Calculated properties

layered hexagonal (held flat) AlN with Mg on 25% of the cation sites and Zr on 25% of the cation sites, with the dopants filling adjacent basal planes in turn, Al24Mg12Zr12N48 cell at its equilibrium lattice parameters by r²SCAN (remark: the same calculation in HSE06 missed its lab check) → calculated energy band gap (counting any defect levels) 2.20 eV
polar o-Hf0.5Zr0.5O2 with 6.25% of the cations replaced by Mg and 3.12% of the O sites left vacant as compensation, biaxially strained (+2%) (111) film, single Hf15Zr15Mg2O62 SQS, coherent polarization reversal, O-crossing path through Pbcm (cation planes traversed) by HSE06 on r2SCAN+rVV10 geometries → calculated energy band gap (at the transition state) 4.67 eV
Sr-Ge co-doped h-BN-like GaN (8.33% Sr, 8.33% Ge of cation sites), constrained to be planar, zero pressure, one Ga40Sr4Ge4N48 SQS by r2SCAN+rVV10 (remark: the same calculation in HSE06 missed its lab check) → calculated energy band gap (counting any defect levels) 1.33 eV
cation-codoped polar orthorhombic HfO2 containing Ca (6.25% of cation sites) and Nb (12.5% of cation sites), 0 GPa, one Hf26Nb4Ca2O64 quasirandom supercell, lowest of the unconstrained ferroelectric switching paths found, 32 formula units by HSE06 on r2SCAN+rVV10 geometries → calculated energy band gap (at the transition state) 4.42 eV
antipolar Pbca phase of ZrO2 with Y and W substituted on 6.25% and 3.12% of the cation sites, respectively, zero pressure, one Zr29Y2WO64 SQS by HSE06 on r2SCAN+rVV10 geometries (remark: not checked against measurements) → calculated energy band gap (counting any defect levels) 4.07 eV
polar o-HfO2 with 6.25% of the cations replaced by Sr and 3.12% of the O sites left vacant as compensation, (111) film, in-plane biaxial strain +2%, a single quasi-random Hf30Sr2O62 configuration, best (lowest) unconstrained path found for reversing P in 32 f.u. by HSE06 on r2SCAN+rVV10 geometries (remark: the polar phase is strongly distorted; the saddle is unconfirmed) → calculated energy band gap (at the transition state) 5.65 eV
antipolar Pbca phase of Hf0.5Zr0.5O2, epitaxially strained to the (101) plane of the polar phase at +1% biaxial strain, in its own lowest-energy orientation, single Hf16Zr16O64 SQS by LDA (remark: not checked against measurements) → calculated energy band gap 3.92 eV
AlN in the NaCl (B1) structure containing 8.33% boron and 8.33% lanthanum on the metal sites, zero pressure, one Al40B4La4N48 SQS by r2SCAN+rVV10 (remark: the same calculation in HSE06 missed its lab check) → calculated energy band gap (counting any defect levels) 3.31 eV
Al0.75Sc0.25N in the NaCl (B1) structure containing 4.17% calcium and 4.17% hafnium on the metal sites, zero pressure, one Al32Sc12Hf2Ca2N48 SQS by r2SCAN+rVV10 (remark: the same calculation in HSE06 missed its lab check) → calculated energy band gap (counting any defect levels) 1.64 eV
Ca-Zr co-doped h-BN-like AlN (8.33% Ca, 8.33% Zr of cation sites), constrained to be planar, lattice-matched in plane to wurtzite (0001), biaxially strained by -2%, one SQS supercell (Al40Ca4Zr4N48) by HSE06 on r2SCAN+rVV10 geometries (remark: this method missed its lab check) → calculated energy band gap (counting any defect levels) 2.91 eV
rs-Al0.75Sc0.25N doped with 4.17 cation% Ca and 4.17 anion% O, zero pressure, one Al34Sc12Ca2N46O2 SQS by r²SCAN (remark: the same calculation in HSE06 missed its lab check) → calculated energy band gap (counting any defect levels) 2.17 eV
(Mg, Si)-codoped w-Al0.67Sc0.33N with Mg on 8.33% and Si on 8.33% of cation sites, zero pressure, one Al24Sc16Si4Mg4N48 SQS by HSE06 on r2SCAN+rVV10 geometries (remark: this method missed its lab check) → calculated energy band gap (counting any defect levels) 3.86 eV
cubic rocksalt (B1) GaN with 8.33% chromium substitution on the cation sublattice, zero pressure, one Ga44Cr4N48 SQS by r²SCAN (remark: the same calculation in HSE06 missed its lab check; an electronic state is unsure) → calculated energy band gap (counting any defect levels) 1.08 eV
polar o-HfO2 with 6.25% of the cations replaced by Gd and 1.56% of the O sites left vacant as compensation, (111) film, 0% biaxial strain, Hf30Gd2O63 SQS cell, homogeneous polarization switching with polar and spacer layers interchanged by HSE06 on r2SCAN+rVV10 geometries (remark: 4f levels left out) → calculated energy band gap (at the transition state) 5.33 eV
(Be, Ge)-codoped w-GaN with Be on 16.7% and Ge on 16.7% of cation sites, zero pressure, one Ga32Be8Ge8N48 SQS by HSE06 on r2SCAN+rVV10 geometries (remark: this method missed its lab check) → calculated energy band gap (counting any defect levels) 3.04 eV
layered hexagonal (held flat) AlN with Mg on 12.5% of the cation sites and Zr on 12.5% of the cation sites, with the dopants filling adjacent basal planes in turn, Al36Mg6Zr6N48 cell at its equilibrium lattice parameters by HSE06 on r2SCAN+rVV10 geometries (remark: this method missed its lab check) → calculated energy band gap (counting any defect levels) 3.56 eV